Computed values

At the r2SCAN+rVV10 level, the (100) facet of pyrite-type GeN2 shows an electron affinity χ from a semilocal functional of 2.66 eV and a semilocal IP of 5.68 eV.
According to r2SCAN, orthorhombic HfZr2Bi3 in Cmcm, #63 has a volume per atom of 25.1 Å^3/atom.
At the r2SCAN level, Hf6Os7Al16 in Fm-3m shows an E_f of -0.60 eV atom⁻¹.
At the r2SCAN+rVV10 level, the (201) facet of orthorhombic YNi2Ga in Pnma, #62 (non-spin-polarized) shows a surface energy σ of 1.75 J/m2.
At the r2SCAN level, the (011) facet of orthorhombic Ca2NbO4 in Pbam, #55 shows a surface energy σ of 0.96 J/m2.
According to G0W0@r2SCAN, rhombohedral magnesium zirconate in R3c, #161 (start: r²SCAN) has a lowest direct r2SCAN+G0W0 bandgap of 7.22 eV and a difference between the direct and fundamental band gaps (G0W0 from r2SCAN) of 0.00 eV.
At the r2SCAN level, cubic Y3Cu3Sb4 in I-43d, #220 shows an electronic contribution to the dielectric constant from r2SCAN of 22.53.
At the r2SCAN level, spinel Y2CdSe4 in Fd-3m shows an E_f of -1.78 eV atom⁻¹.
According to r2SCAN, tetragonal YNi2Ge2 in I4/mmm, #139 has a volume per atom of 15.9 Å^3/atom.
According to r2SCAN, tetragonal V4S9Br4 in P4/nmm, #129 has a density of 3.04 g/cm^3, a decomposition energy (negative if stable) of -35 meV per atom and a cohesive energy of 3.88 eV atom⁻¹.
According to HSEsol, Y7In8VTe16 in R-3m has an E_f of -1.05 eV atom⁻¹.
At the band alignment in G0W0 (on r2SCAN's bands) level, the (010) surface of BaTiO3 in Amm2 shows a G0W0 ionization potential of 7.06 eV and a G0W0 electron affinity of 3.17 eV. Experimentally, BaTiO3 (P4mm) has an electron affinity of 3.82 eV.
According to r2SCAN+rVV10, Ca7Bi3O2 in Cmmm has a volume per atom of 24.5 Å^3/atom.
At the HSE06 level, Al15RuW8O48 in P312 (remark: the magnetic order is undecided) shows a magnetization M of 0.01 μ_B/atom.
At the HSE06, as a correction to r2SCAN+U+rVV10 level, the (0001) surface of MgMnO3 in R-3 shows an ionization energy (HSE06) of 6.77 eV and a HSE06 electron affinity of the most stable surface of 2.86 eV.
At the r2SCAN level, the (111) facet of zinc-blende Ge0.5Si0.5 (remark: may be polar) shows a surface energy σ of 1.59 J/m2.